First-principles data

crystal	case	method	remark	initial-state Ga 1s binding-energy shift (relative to its element's mean in the defect-free film) [eV]	initial-state Ga 1s binding-energy shift (relative to the same atom without the defect) [eV]
InGaZnO4 (amorphous, low density, 5.24 g/cm³)	Ga atom (bonded to 4 O; 3.63 Å from the defect) at interstitial H (charge -1; as a hydroxyl; nearest metals In at 2.5 Å, In at 2.7 Å, Zn at 2.8 Å, In at 2.8 Å and In at 3.1 Å)	DFT (r2SCAN)	not checked against measurements; a learned potential made the glass; metals trap two of the electrons, and in HSE06 such forms are almost never as stable as charge +1; includes a lasting rearrangement of the glass; without the cell's charged background, about 0.2 eV higher per unit of positive charge; with the core hole its sign may differ	-0.16	-0.40